| compound | case | method | remark | log10 of the zero-point-corrected reverse rate per second (at 125 °C) | log10 of the zero-point-corrected reverse rate per second (at 400 °C) |
|---|---|---|---|---|---|
| near-interface regular oxygen atom, a-Al$_{2}$O$_{3}$ on a-InGa$_{3}$Zn$_{2}$O$_{8}$ | 1.2 Å into the amorphous Al2O3 from interface 2, total charge +1, reaction: O-H → H on another O, sought towards the channel's middle | HSE06 + transition-state theory with a kT/h prefactor | one path at one site in one model; the products have a lower arrangement; not checked against measurements | -1.6 | 4.6 |
| SiO$_{2}$/Si(110) interface | Si dangling bond (backed by three Si, a centre of the Pb family) near the interface, 0.9 Å into the Si from interface 1, total charge 0, reaction: Si• + HCl → Si-Cl + H | r2SCAN+rVV10 + transition-state theory with a kT/h prefactor | one path at one site in one model; the released atom ends up bonded, not free; not checked against measurements | -0.1 | 5.5 |
| dangling bond on a Ga atom back-bonded to two As and one O, near the interface between Al$_{2}$O$_{3}$ and GaAs(001) terminated by Ga | 0.5 Å into the GaAs from interface 2, the lower cation-terminated (001) face of GaAs against Al2O3, total charge 0, reaction: Ga• + HF → Ga-F + H | HISS + transition-state theory with a kT/h prefactor | one path at one site in one model; the released atom ends up bonded, not free; not checked against measurements | -4.5 | 2.9 |
| near-interface regular oxygen atom, a-HfO$_{2}$ on a-InGa$_{3}$Zn$_{2}$O$_{8}$ | 4.0 Å into the amorphous InGa3Zn2O8 from interface 2, total charge +1, reaction: O-H → H on another O, sought towards the channel's middle | HISS + transition-state theory with a kT/h prefactor | one path at one site in one model; the products have a lower arrangement; not checked against measurements | 10.9 | 11.9 |
| oxygen vacancy near the a-SiO$_{2}$/a-InGaZnO$_{4}$ interface | 1.3 Å into the amorphous InGaZnO4 from interface 1, total charge +1, reaction: H in the O vacancy → the vacancy + H on a nearby anion | HISS + transition-state theory with a kT/h prefactor | one path at one site in one model; the products have a lower arrangement; not checked against measurements | 5.8 | 9.0 |
| a C dangling bond (backed by three Si) near the interface of SiO2 on the polar faces of 4H-SiC | 0.8 Å into the 4H-SiC from interface 2, the C face, (000-1), of 4H-SiC against SiO2, total charge 0, reaction: C-H + H2O → C-OH + H2 | r2SCAN+rVV10 + transition-state theory with a kT/h prefactor | one path at one site in one model; not checked against measurements | -34.6 | -15.0 |
| undercoordinated Si atom with three Si neighbours near the interface of a HfO$_{2}$/SiO$_{2}$ stack on Si(001) | 0.6 Å into the Si from interface 4, the lower (001) face of Si against SiO2, total charge 0, reaction: Si-H + H2O → Si-OH + H2 | r2SCAN + transition-state theory with a kT/h prefactor | one path at one site in one model; an end point may not be fully relaxed; the products have a lower arrangement; not checked against measurements | -8.7 | 0.4 |
| an O vacancy near the interface of amorphous HfO2 on amorphous In2O3 | 0.7 Å into the amorphous HfO2 from interface 2, total charge 0, reaction: the O vacancy + H2 → 2 H on its cations | r2SCAN + transition-state theory with a kT/h prefactor | one path at one site in one model; the H2 is bound to the site; more than one step, with one saddle converged; not checked against measurements | 1.7 | 6.5 |
| host Ga-O bond close to the interface of an amorphous Al$_{2}$O$_{3}$ film on amorphous InGaZn$_{4}$O$_{7}$ | 0.3 Å into the amorphous InGaZn4O7 from interface 1, total charge 0, reaction: Ga-O + H2 → Ga-H + H-O | r2SCAN+rVV10 + transition-state theory with a kT/h prefactor | one path at one site in one model; an end point may not be fully relaxed; the products have a lower arrangement; not checked against measurements | 10.8 | 11.9 |
| C dangling bond back-bonded to three Si atoms near the Al$_{2}$O$_{3}$/4H-SiC(0001) interface | 1.0 Å into the 4H-SiC from interface 2, the C face, (000-1), of 4H-SiC against Al2O3, total charge +1, reaction: C-H → bare C + H in a nearby bond | HSE06 + transition-state theory with a kT/h prefactor | one path at one site in one model; the products have a lower arrangement; this method missed its lab check | -9.5 | -0.1 |
| SiO$_{2}$/Si$_{0.75}$Ge$_{0.25}$(001) strained to Si | Si dangling bond (backed by two Si and one Ge, a centre of the Pb family) near the interface, 0.9 Å into the Si0.75Ge0.25 from interface 1, total charge +1, reaction: Si-H → bare Si + H in a nearby bond | HSE06 + transition-state theory with a kT/h prefactor | one path at one site in one model; more than one step, with one saddle converged; the products have a lower arrangement; this method missed its lab check | 5.3 | 8.6 |
| oxygen vacancy near the a-HfO$_{2}$/a-In$_{3}$GaZn$_{2}$O$_{8}$ interface | 0.1 Å into the amorphous HfO2 from interface 1, total charge +2, reaction: H in the O vacancy + H on a nearby anion → the vacancy + H2 | HISS + transition-state theory with a kT/h prefactor | one path at one site in one model; the products have a lower arrangement; not checked against measurements | 9.1 | 10.9 |
| Si DB with N_2O backbonding near the Si$_{2}$N$_{2}$O/Si(001) interface | 3.4 Å into the amorphous Si2N2O from interface 2, total charge +1, reaction: Si-H + H on an anion → bare Si + H2 | HISS + transition-state theory with a kT/h prefactor | one path at one site in one model; the bonds that change differ from those named; not checked against measurements | 1.0 | 6.1 |
| SiO$_{2}$/Si$_{0.5}$Ge$_{0.5}$(001) strained to Si | Si dangling bond (backed by two Si and one Ge, a model of the Pb1 centre) near the interface, 1.0 Å into the Si0.5Ge0.5 from interface 1, total charge +1, reaction: Si-H → bare Si + H in a nearby bond | r2SCAN + transition-state theory with a kT/h prefactor | one path at one site in one model; the same calculation in HSE06 missed its lab check | 6.1 | 9.1 |
| N-vacancy defect near the interface between Al$_{2}$O$_{3}$ and Al$_{0.25}$Ga$_{0.75}$N(0001) | 1.5 Å into the Al0.25Ga0.75N from interface 1, the Ga face, (0001), of Al0.25Ga0.75N against Al2O3, total charge +2, reaction: H in the N vacancy → the vacancy + H on a nearby anion | HSE06 + transition-state theory with a kT/h prefactor | one path at one site in one model; the products have a lower arrangement; not checked against measurements | 2.8 | 7.2 |
| host Zn-O bond close to the interface of an amorphous Al$_{2}$O$_{3}$ film on amorphous In$_{3}$GaZn$_{2}$O$_{8}$ | 0.6 Å into the amorphous In3GaZn2O8 from interface 2, total charge 0, reaction: Zn-O + H2 → Zn-H + H-O | r2SCAN+rVV10 + transition-state theory with a kT/h prefactor | one path at one site in one model; may include a change elsewhere in the stack; not checked against measurements | 0.7 | 5.9 |
| an N vacancy near the interface of Si3N4 on the polar faces of GaN | 1.2 Å into the amorphous Si3N4 from interface 1, the Ga face, (0001), of GaN against Si3N4, total charge +2, reaction: H in the N vacancy → the vacancy + H on a nearby anion | r2SCAN + transition-state theory with a kT/h prefactor | one path at one site in one model; a higher saddle may be missing; more than one step, with one saddle converged; the products have a lower arrangement; not checked against measurements | -17.0 | -4.5 |
| an O vacancy near the interface of monoclinic HfO2(001) on amorphous SiO2 | 6.0 Å into the amorphous SiO2 from interface 1, total charge 0, reaction: Si-Si + H2 → Si-H + H-Si | HSE06 + transition-state theory with a kT/h prefactor | one path at one site in one model; an end point may not be fully relaxed; not checked against measurements | -17.4 | -4.8 |
| oxygen vacancy near the a-HfO$_{2}$/a-InGaZnO$_{4}$ interface | 5.7 Å into the amorphous HfO2 from interface 1, total charge +2, reaction: H in the O vacancy + H on a nearby anion → the vacancy + H2 | HSE06 + transition-state theory with a kT/h prefactor | one path at one site in one model; the products have a lower arrangement; not checked against measurements | 10.5 | 11.7 |